Simulation summary

formula	space group	method	result
hexagonal Sc3NiPt2In3	P-62m, No. 189	r2SCAN	mean interband ε″ (800–2500 nm) 26
Suzuki-type Na6CdCl8	-	GW (G0W0@r2SCAN)	theoretical minimum direct band gap 7.29 eV; quasiparticle weight at the valence band maximum 0.81; quasiparticle renormalization factor Z at the CBM 0.86; theoretical band gap with SOC 7.29 eV; theoretical min. direct gap (incl. SOC) 7.29 eV
monoclinic Na2LaPuS4	P2/m, No. 10	r2SCAN shifted to the HSE06 gap	theoretical absorption onset energy minus bandgap 0.33 eV; threshold energy for direct absorption of 10 per micrometer 3.50 eV; absorption coefficient at 589 nm from direct transitions 0.00 per μm; ideal solar conversion efficiency of a 0.5 micron thick PV cell without phonon-assisted absorption 10.1 %
orthorhombic Ca2LaAg4	Immm, No. 71	r2SCAN	spectral width of the hyperbolic regime 0.00 eV; mean interband ε″ (800–2500 nm) 37